Computed values

PBEsol on r2SCAN+rVV10 geometries run on rock-salt CaO supercell with 8 of its 16 Ca atoms replaced by Zn, single stress-free SQS cell, P1, axes a_pc ≤ b_pc ≤ c_pc (remark: not checked against measurements) finished: mean Born effective charge of Zn along a = 2.26 e, mean Born effective charge of Zn along b = 2.22 e, mean Born effective charge of Zn along c = 2.21 e, mean Born effective charge of Ca along a = 2.43 e, mean Born effective charge of Ca along b = 2.42 e, mean Born effective charge of Ca along c = 2.42 e